Simulation summary

At the HSE06+D3(BJ) level, monoclinic ordered NbSe<sub>0.5</sub>S<sub>1.5</sub> (Cm) (remark: doubtful: the cell and its end members may not have kept one structure) shows a formation energy referenced to the R3m phases of NbSe<sub>2</sub> and NbS<sub>2</sub> of -7.261 meV/atom.